Computed values

ordered W0.8Mo0.2Cr (P4/mmm, No. 123) by r2SCAN → site moments (Mo) -0.19 μB
Ag2SbAsS4 (Imma, No. 74) by r2SCAN → interband onset 1.03 eV, sunlight absorbed by an opaque piece 48 %, daylight through a 10 nm film 12 %, width of hyperbolic range 0.00 eV, mean interband ε2 from 800 to 2500 nm 4.7
TcIr (P-6m2, No. 187) by r2SCAN → electrons per atom (filled shells, Tc 4d) 6.0, band centre from the Fermi level (filled shells, Tc 4d) -3.13 eV, electrons per atom (filled shells, Ir 5d) 7.8, band centre from the Fermi level (filled shells, Ir 5d) -4.10 eV
SrCaAgTe3 (Cmcm, No. 63) by r2SCAN+rVV10 → states at the Fermi level 0.53 per eV per atom